DFT results

- PtPb4 (101) surface (space group P4/nbm, #125), 6.7 Å film: PBE work function 3.88 eV
- Mg3As2 (space group Pn-3m): PBE hole effective mass (harmonic mean over directions) 0.504 m0
- MgCd2Zn3O6 (space group C2, #5), neutral vacant zinc site (site 1 of 2), 36-atom cell, from the pure elements: PBE E_form 5.44 eV
- rock-salt RbF (001) surface, 11.5 Å film: r²SCAN CBM depth below vacuum 0.36 eV
- TiMoP2 (space group Imm2, #44), sulfur on the phosphorus site (next to 4 Mo and 2 Ti), 1 in 18: PBEsol near-Fermi-level density of states (DOS, window half-width ≈ 0.4 eV) 0.309 states/eV per atom
- AuAg9In2 (space group P4/mmm, #123), platinum on the silver site (site 3 of 4), 11.1% Pt: PBEsol c 12.18 Å, mean dopant–neighbour distance over the 12 closest atoms 2.883 Å, relative change in volume per atom -1.455 %
- TaPtAl2 (space group I4/mmm, #139): PBE crystallographic density D_x 11.20 g cm⁻³, mean nearest-neighbour (NN) spacing 2.815 Å, mean interatomic distance between platinum and its 12 nearest neighbouring atoms 2.825 Å
- Zn6SeSTe4 (space group C2): GLLB-SC calculated band gap 1.94 eV
- TiZr2N3 (10-10) surface (space group P-3m1, #164), 8.3 Å film: MACE-MPA-0 (machine-learned potential) surface energy σ 2.43 J m⁻²
- Ga3Te2S, sheet: PET-MAD-S 1.6 (machine-learned potential) maximum zone-centre vibrational frequency of the computational cell 336.7 cm^-1
- hexagonal MoP (11-20) surface, 4.8 Å film: LDA near-Fermi-level density of states (DOS, window half-width ≈ 0.2 eV) 0.414 states/eV per atom
- ordered TaSi0.5Ge0.5 (space group Imm2, #44), neutral vacant tantalum site, 32-atom cell: vdW-DF-C09 near-Fermi-level density of states (DOS, window half-width ≈ 0.4 eV) 0.492 states/eV per atom